Computed values

CoAg₂Cu₅ [P3m1] / PET-OMat-S (machine-learned potential) / bulk modulus K: 127 GPa
Mg₁₀GeBi [C2] / vdW-DF-C09 / atomic volume: 22.6 Å3/atom
Na₆Se₂O₈FCl [Fm3̄m], constrained to the Na₆S₂O₈FCl lattice / HSE06 / computed lowest direct bandgap: 6.104 eV
SiTeO4 [Cmmm], on the lattice of GeTeO4 / SevenNet-l3i5 (machine-learned potential) (remark: without LO-TO splitting) / highest-frequency Γ mode without LO–TO splitting: 653 cm^-1
Zr2N2O [I4/mmm] / PBE (remark: doubtful) / reciprocal of the direction-averaged inverse hole effective mass: 0.631 mₑ
Mg3ZnF8 [Pmmm] / LDA (remark: doubtful) / reciprocal of the direction-averaged inverse hole effective mass: 2.104 mₑ
HfZr₂O₆ [C2], -1.2% uniaxial strain parallel to [100] / PBEsol (remark: doubtful) / reciprocal of the direction-averaged inverse hole effective mass: 2.417 mₑ
Sn₂SiGe₃ [P3m1], +1.5% biaxial strain parallel to (0001) / PET-OMAD-S (machine-learned potential) / E_strain: 4.232 meV/atom / mean in-plane normal stress in the tension-positive convention: 1.691 GPa
TaNbP₂ [Pc], Pc-ordered, unlike-pair fraction 38% / HSE03 / computed band gap: 0.00 eV
Pb₃SSe₂ [Immm] / r2SCAN / a: 4.318 angstrom / b: 6.116 angstrom / lattice constant c: 12.96 angstrom / mass density: 7.874 g/cm3 / mean nearest-neighbour distance: 3.029 angstrom
Au₂GeS₃ [Fdd2] / PET-OMat-S (machine-learned potential) / minimum optical phonon frequency ω_min at the Γ point (imaginary modes negative): 15.08 cm^-1
Mn2Co5Ni [P4/mmm] / PBEsol (remark: doubtful) / E_f: 0.03 eV per atom